First-principles data

Task: estimate the r²SCAN+U result for cubic Ba2CoReO6 (Fm-3m).
Answer: valence-band effective DOS at 300 K 5.1e+20 cm^-3, ΔE to next VB (same spin) 1.77 eV and absolute VBM↑–VBM↓ separation 2.01 eV

Q: What does r²SCAN+rVV10 give for monoclinic C5H11GdO8 (P21/m)?
A: The valence-band effective DOS at 300 K is 6.5e+20 cm^-3, the ΔE to next VB (same spin) is 0.00 eV and the absolute VBM↑–VBM↓ separation is 0.11 eV.

Task: estimate the r2SCAN result for orthorhombic Ce2(CN2)NBr (Cmmm).
Answer: valence-band effective DOS at 300 K 3.1e+20 cm^-3, ΔE to next VB (same spin) 0.01 eV and absolute VBM↑–VBM↓ separation 1.91 eV

Q: What does r²SCAN+U give for monoclinic Rb2SrV3F12 (C2/m)?
A: The valence-band effective DOS at 300 K is 3.5e+20 cm^-3 and the ΔE to next VB (same spin) is 0.11 eV.